When Mg2AlNbO6 (space group R3) is calculated with G0W0@r2SCAN, before the exciton, the calculated fundamental gap from G0W0 without electron–hole interaction is 6.14 eV.